DFT results

free-standing (010) slab of polar orthorhombic (Pca21) ZrO<sub>2</sub> with 6 cation layers, polar axis c, 2×1 cell, bare, doped with 1 Al for Zr and 1 interstitial H per 54 Å² cell, dopants in the middle layers / r2SCAN on r2SCAN+rVV10 geometries (remark: not checked against measurements) / dopant solution energy (sources: corundum and H<sub>2</sub>O, sink: monoclinic ZrO<sub>2</sub>) 0.317 eV per Al / magnitude of the dopant-induced change in the vacuum potential step across the slab 0.10 eV